DFT (r2SCAN) run on TiNi6Cu (space group No. 123) finished: net magnetization = 0.23 μB per atom